First-principles data

Task: estimate the HSE06 result for a neutral Te-on-S antisite defect (Te_S) (site 2 of 3) in monoclinic Pb₂Cd₂S₃Te in Pm, monoclinic (32-atom cell, from the pure elements) (remark: doubtful: it includes the strain energy of another functional's geometry).
Answer: E_form 0.50 eV

Task: estimate the SG4 result for Pb at the Au position (Pb_Au) (next to 9 Au and 3 Sn) in rhombohedral Au₅Sn in R32, rhombohedral (1 in 20) (remark: doubtful: it includes the strain energy of another functional's geometry).
Answer: substitution energy E_sub 0.68 eV